## Y4RhTe3 (P2/c)
r²SCAN+rVV10 results
number of electrons in occupied 5p states per Te atom: 4.6
mean energy of the filled tellurium 5p states measured from the Fermi level: -3.86 eV

## Y4PSe3 (Cmmm)
r2SCAN results
number of electrons in occupied 4d states per Y atom: 2.1
number of electrons in occupied 3p states per P atom: 3.9
mean energy of the filled phosphorus 3p states measured from the Fermi level: -3.67 eV
number of electrons in occupied 4p states per Se atom: 4.7
mean energy of the filled selenium 4p states measured from the Fermi level: -5.02 eV

## YCuGa3 (I4mm)
r2SCAN results
number of electrons in occupied 4p states per Ga atom: 2.3
mean energy of the filled gallium 4p states measured from the Fermi level: -3.62 eV

## Mg2Pd8Ag (C2/m)
r2SCAN results
number of electrons in occupied 4d states per Pd atom: 9.5
mean energy of the filled palladium 4d states measured from the Fermi level: -2.36 eV
number of electrons in occupied 4d states per Ag atom: 9.8
mean energy of the filled silver 4d states measured from the Fermi level: -4.26 eV

## Ca2NCl (R-3m)
r2SCAN results
number of electrons in occupied 2p states per N atom: 4.9
occupied N 2p band center relative to the valence band maximum: -0.40 eV
number of electrons in occupied 3p states per Cl atom: 5.8
occupied Cl 3p band center relative to the valence band maximum: -4.71 eV

## C14H17N3O3 (P-1)
r²SCAN+rVV10 results
number of electrons in occupied 2p states per C atom: 2.8
occupied C 2p band center relative to the valence band maximum: -5.32 eV
number of electrons in occupied 1s states per H atom: 0.7
occupied H 1s band center relative to the valence band maximum: -5.74 eV
number of electrons in occupied 2p states per O atom: 4.5
occupied O 2p band center relative to the valence band maximum: -4.32 eV

## C13H11ClF2N2O3 (P-1)
r²SCAN+rVV10 results
number of electrons in occupied 2p states per N atom: 3.6
occupied N 2p band center relative to the valence band maximum: -3.72 eV
number of electrons in occupied 3p states per Cl atom: 5.0
occupied Cl 3p band center relative to the valence band maximum: -3.20 eV
number of electrons in occupied 2p states per F atom: 5.2
occupied F 2p band center relative to the valence band maximum: -5.86 eV

## MgFeAlCr3O8 (P1)
r²SCAN+U results
number of electrons in occupied 2p states per O atom: 5.1
occupied O 2p band center relative to the valence band maximum: -4.48 eV

## AuSbOS (P21)
r2SCAN results
number of electrons in occupied 2p states per O atom: 5.0
occupied O 2p band center relative to the valence band maximum: -3.66 eV
number of electrons in occupied 3p states per S atom: 4.6
occupied S 3p band center relative to the valence band maximum: -3.13 eV

## C8H20Cl2CoN4O4 (P-1)
r²SCAN+rVV10 results
number of electrons in occupied 2p states per N atom: 3.3
occupied N 2p band center relative to the valence band maximum: -5.41 eV
number of electrons in occupied 1s states per H atom: 0.6
occupied H 1s band center relative to the valence band maximum: -5.84 eV
number of electrons in occupied 3d states per Co atom: 7.3
occupied Co 3d band center relative to the valence band maximum: -1.79 eV

## Y3IrGa3Ge2 (P-62m)
r2SCAN results
number of electrons in occupied 4p states per Ga atom: 2.2
mean energy of the filled gallium 4p states measured from the Fermi level: -3.93 eV
number of electrons in occupied 4s states per Ge atom: 1.3
mean energy of the filled germanium 4s states measured from the Fermi level: -9.22 eV
number of electrons in occupied 4p states per Ge atom: 3.0
mean energy of the filled germanium 4p states measured from the Fermi level: -3.12 eV

## Tl2AuInBr6 (P1)
r²SCAN+rVV10 results
number of electrons in occupied 6s states per Tl atom: 2.0
occupied Tl 6s band center relative to the valence band maximum: -3.66 eV
number of electrons in occupied 6p states per Tl atom: 0.8
number of electrons in occupied 5d states per Au atom: 9.6
occupied Au 5d band center relative to the valence band maximum: -2.55 eV
number of electrons in occupied 5s states per In atom: 0.9

## Cs2NpV3F12 (C2/m)
r²SCAN+U results
number of electrons in occupied 5p states per Cs atom: 6.0
mean energy of the filled cesium 5p states measured from the Fermi level: -9.37 eV
number of electrons in occupied 6d states per Np atom: 0.9
mean energy of the filled neptunium 6d states measured from the Fermi level: -7.12 eV
number of electrons in occupied 5f states per Np atom: 4.2
mean energy of the filled neptunium 5f states measured from the Fermi level: -1.04 eV

## V3Mo3Fe (P21/m)
r2SCAN results
number of electrons in occupied 3d states per V atom: 3.9
mean energy of the filled vanadium 3d states measured from the Fermi level: -1.77 eV
number of electrons in occupied 4d states per Mo atom: 5.3
mean energy of the filled molybdenum 4d states measured from the Fermi level: -2.65 eV
number of electrons in occupied 3d states per Fe atom: 6.7
mean energy of the filled iron 3d states measured from the Fermi level: -2.71 eV

## MgCu2Zn4 (I4/mmm)
r2SCAN results
number of electrons in occupied 3d states per Cu atom: 9.8
mean energy of the filled copper 3d states measured from the Fermi level: -3.35 eV
number of electrons in occupied 3d states per Zn atom: 10
mean energy of the filled zinc 3d states measured from the Fermi level: -7.76 eV

## La2NiRh4Sn3 (P-4m2)
r2SCAN results
number of electrons in occupied 4d states per Rh atom: 8.5
mean energy of the filled rhodium 4d states measured from the Fermi level: -2.42 eV
number of electrons in occupied 5s states per Sn atom: 1.3
mean energy of the filled tin 5s states measured from the Fermi level: -8.00 eV
number of electrons in occupied 5p states per Sn atom: 2.6
mean energy of the filled tin 5p states measured from the Fermi level: -3.10 eV

## ZrAl (P4/mmm)
r2SCAN results
number of electrons in occupied 4d states per Zr atom: 3.2
mean energy of the filled zirconium 4d states measured from the Fermi level: -1.75 eV
number of electrons in occupied 3p states per Al atom: 2.2
mean energy of the filled aluminum 3p states measured from the Fermi level: -2.65 eV

## InSnIBr4 (C2/m)
r²SCAN+rVV10 results
number of electrons in occupied 5s states per In atom: 0.9
occupied In 5s band center relative to the valence band maximum: -6.52 eV
number of electrons in occupied 5p states per In atom: 1.4
number of electrons in occupied 5s states per Sn atom: 1.9
occupied Sn 5s band center relative to the valence band maximum: -4.90 eV
number of electrons in occupied 5p states per Sn atom: 1.5

## antiperovskite Nd3InC
r2SCAN results
number of electrons in occupied 2p states per C atom: 3.2
mean energy of the filled carbon 2p states measured from the Fermi level: -1.72 eV

## Ca2Ni4Ga3Sn (P-4m2)
r2SCAN results
number of electrons in occupied 3d states per Ni atom: 9.0
mean energy of the filled nickel 3d states measured from the Fermi level: -1.81 eV
number of electrons in occupied 4s states per Ga atom: 1.4
mean energy of the filled gallium 4s states measured from the Fermi level: -6.60 eV
number of electrons in occupied 4p states per Ga atom: 2.6
mean energy of the filled gallium 4p states measured from the Fermi level: -2.77 eV

## Hf4GaBi (I422)
r2SCAN results
number of electrons in occupied 6s states per Bi atom: 1.4
mean energy of the filled bismuth 6s states measured from the Fermi level: -12.45 eV
number of electrons in occupied 6p states per Bi atom: 3.4
mean energy of the filled bismuth 6p states measured from the Fermi level: -4.25 eV

## PtZnIn (P-62m)
r2SCAN results
number of electrons in occupied 5p states per In atom: 2.3
mean energy of the filled indium 5p states measured from the Fermi level: -4.11 eV

## MgIr3B (R-3m)
r2SCAN results
number of electrons in occupied 5d states per Ir atom: 8.0
mean energy of the filled iridium 5d states measured from the Fermi level: -3.18 eV
number of electrons in occupied 2p states per B atom: 2.6
mean energy of the filled boron 2p states measured from the Fermi level: -5.18 eV

## BaCa2Mg3 (P4/mmm)
r2SCAN results
number of electrons in occupied 5p states per Ba atom: 6.0
mean energy of the filled barium 5p states measured from the Fermi level: -14.16 eV

## CuSb2Xe4F20 (I-4)
r²SCAN+U+rVV10 results
number of electrons in occupied 5p states per Xe atom: 4.6
occupied Xe 5p band center relative to the valence band maximum: -1.91 eV
number of electrons in occupied 2p states per F atom: 5.6
occupied F 2p band center relative to the valence band maximum: -2.35 eV

## Ag7Se (Fm-3m)
r2SCAN results
number of electrons in occupied 4d states per Ag atom: 9.9
mean energy of the filled silver 4d states measured from the Fermi level: -4.73 eV
number of electrons in occupied 4p states per Se atom: 4.6
mean energy of the filled selenium 4p states measured from the Fermi level: -4.12 eV

## PbCe2Si2S8 (Cc)
r2SCAN results
number of electrons in occupied 6s states per Pb atom: 2.0
occupied Pb 6s band center relative to the valence band maximum: -7.74 eV
number of electrons in occupied 6p states per Pb atom: 1.4
number of electrons in occupied 5d states per Ce atom: 1.6
number of electrons in occupied 4f states per Ce atom: 1.2
occupied Ce 4f band center relative to the valence band maximum: -0.24 eV

## La3Fe7Ga2 (R-3m)
r2SCAN results
number of electrons in occupied 5d states per La atom: 2.6
mean energy of the filled lanthanum 5d states measured from the Fermi level: -2.12 eV
number of electrons in occupied 4f states per La atom: 0.2
mean energy of the filled lanthanum 4f states measured from the Fermi level: -1.44 eV
number of electrons in occupied 3d states per Fe atom: 6.7
mean energy of the filled iron 3d states measured from the Fermi level: -2.50 eV

## Ag2SiTe3 (Cmc21)
r²SCAN+rVV10 results
number of electrons in occupied 4d states per Ag atom: 9.9
occupied Ag 4d band center relative to the valence band maximum: -4.03 eV
number of electrons in occupied 3p states per Si atom: 2.5
number of electrons in occupied 5s states per Te atom: 1.8
occupied Te 5s band center relative to the valence band maximum: -11.47 eV
number of electrons in occupied 5p states per Te atom: 4.5

## ScTiGa (P4/nmm)
r2SCAN results
number of electrons in occupied 3d states per Sc atom: 1.7
mean energy of the filled scandium 3d states measured from the Fermi level: -1.17 eV
number of electrons in occupied 3d states per Ti atom: 2.9
mean energy of the filled titanium 3d states measured from the Fermi level: -1.07 eV
number of electrons in occupied 4s states per Ga atom: 1.3
mean energy of the filled gallium 4s states measured from the Fermi level: -6.32 eV

## CsKBr2F2 (I4mm)
r²SCAN+rVV10 results
number of electrons in occupied 2p states per F atom: 5.8
occupied F 2p band center relative to the valence band maximum: -1.75 eV

## LaSc2NiRh2Sn3 (Amm2)
r2SCAN results
number of electrons in occupied 3d states per Ni atom: 8.9
mean energy of the filled nickel 3d states measured from the Fermi level: -2.05 eV
number of electrons in occupied 4d states per Rh atom: 8.4
mean energy of the filled rhodium 4d states measured from the Fermi level: -2.32 eV
number of electrons in occupied 5s states per Sn atom: 1.4
mean energy of the filled tin 5s states measured from the Fermi level: -7.78 eV